{"compound": "Zr migration in bulk fcc Rh", "method": "RPBE", "remark": "the same calculation in r2SCAN missed its lab check", "Zr_Rh–V_Rh pair migration barrier [eV]": 1.67}